transition state of the gas-phase ligand exchange TiHCpCl2 + SiH4 → TiH2CpCl + SiH3Cl, singlet pathway by ωB97X-D3(BJ) → distance between the Ti and Cl atoms of the bond being broken 2.43 angstrom, Ti-Cl Mayer bond order (breaking bond) 0.57, distance between the Si and H atoms of the bond being broken 1.68 angstrom, Si-H Mayer bond order (breaking bond) 0.42, forming Ti–H bond length 1.74 angstrom, BO_Mayer(Ti–H) of the forming bond 0.49
entrance-channel complex of the gas-phase TiCl<sub>4</sub> + CH<sub>3</sub>SH → Ti(CH<sub>3</sub>S)Cl<sub>3</sub> + HCl protolysis, S = 0 by ωB97X-D3(BJ) → scissile Ti–Cl bond distance 2.19 angstrom, MBO(Ti–Cl) for the bond broken during the reaction 1.11, scissile H–S bond distance 1.34 angstrom, MBO(H–S) for the bond broken during the reaction 0.95, r(Ti–S) for the bond made in the reaction 2.66 angstrom, Mayer bond order (MBO) of the Ti–S bond created during the reaction 0.48